| formula | theory | remark | result |
|---|---|---|---|
| MgWO4(010) covered by Ni(001) | r²SCAN+rVV10 with HSE06 band edges | - | barrier height ΦBn 0.731 eV |
| orthorhombic BaI2(001) with a cubic CoSi(111) overlayer | r²SCAN+rVV10 with HSE06 band edges | this method failed a lab check: a barrier's change between two metals on one substrate | barrier height ΦBn 1.46 eV; barrier height ΦBp 2.44 eV |
| Fm-3m Au(100) on Pnnm In4Se3(010) | r²SCAN+rVV10 with HSE06 band edges | this method failed a lab check: a barrier's change between two metals on one substrate | barrier height ΦBn 0.303 eV; barrier height ΦBp 0.320 eV |
| trigonal SrMg2As2(0001) with an orthorhombic Y3Ge4(001) overlayer | r²SCAN+rVV10 with HSE06 band edges | this method failed a lab check: a barrier's change between two metals on one substrate | barrier height ΦBn 0.795 eV; barrier height ΦBp 1.06 eV |
| rhombohedral CaCO3(10-14) with an orthorhombic ScSi(001) overlayer | r²SCAN+rVV10 with HSE06 band edges | this method failed a lab check: a barrier's change between two metals on one substrate | barrier height ΦBn 2.78 eV; barrier height ΦBp 4.36 eV |
| cubic CrN(100) with a hexagonal MoC(10-10) overlayer | r²SCAN+rVV10 with HSE06 band edges | this method failed a lab check: a barrier's change between two metals on one substrate | barrier height ΦBn 0.814 eV; barrier height ΦBp 0.805 eV |
| film of V on CdZnTe2(110) | r²SCAN with HSE06 band edges | this method failed a lab check: a barrier's change between two contacts on one III–V crystal; this method failed a lab check: a barrier's change between two nitrides or other such compounds on Si or Ge | barrier height ΦBn 0.274 eV; barrier height ΦBp 1.20 eV |
| monolayer PtTe2 on NiAl(110) | r²SCAN+rVV10 with HSE06 band edges | this method failed a lab check: a barrier's change between two contacts, against spectra | barrier height ΦBn 0.855 eV; barrier height ΦBp -0.204 eV |